Simulation summary

baddeleyite-type hafnium oxide, Cu_i–In_Hf, charge +1, spin 1/2, about C1 symmetry, nucleus: O with 1 Cu at 1.93 Å and 3 Hf at 2.15 to 2.21 Å, 1.93 Å from the atom with the most spin / HSE06 hybrid DFT / p-projected spin magnetization within the atom's PAW sphere: 0.074 electrons